SrOsSi (P4/nmm) / PBE / ΔEf: -0.39 eV atom⁻¹
URaO4 (P-1, no. 2) / HSE06 / calculated Eg^dir: 3.97 eV
LaYSe2S (P21/m) / the study of doping limits (r²SCAN, against HSE06's band edges) / p-type doping limit above the VBM: -0.24 eV / n-type pinning energy below the CBM: -0.34 eV / higher of the two doping limits, each measured into the gap from its band edge: -0.24 eV
RhBa2 (Fm-3m, no. 225) / PBE / magnetic moment: 0.00 μB/atom
Th2LaSbO4 (P4/mmm, no. 123) / PBE / magnetic moment: 0.00 μB/atom
MoS2 with 50% WS2, doped with 10^19.1 cm⁻³ Ti, grown at 900 °C with anion share 0.4 and 10^−3.5 bar of hydrogen, annealed at 425 °C / our DFT code (r²SCAN) (remark: hydrogen from H2 or its compound with the anion, whichever gives it the lower chemical potential; in holes, at the solubility limit) / base-10 logarithm of the doping limit per cm³: 17.66
As-doped Si (1.2×10¹⁵ cm⁻³) at +0.11% strain / VASP (PBEsol) / binding energy Eb: 35.3 meV / rms radius r_rms: 3.09 nm / impurity freeze-out temperature: 64.4 K
Au3Ag2SeS4 (C2/m, no. 12) / r²SCAN / ΔEf: -0.12 eV atom⁻¹